Formula	Space group	Case	Method	Calculated smallest direct gap [eV]
B5N3PAs	Imm2	-	evGW0@r2SCAN	1.382
Ca1 O6 Se1 Zn2	R-3, rhombohedral	on the lattice of CaZn2TeO6	DFT-HSE06	3.683
antifluorite Li2Te	Fm-3m, cubic	-0.5% biaxial strain in the (001) plane	DFT-PBEsol	3.156
TlInO2	R-3m	-	evGW0@PBEsol	1.464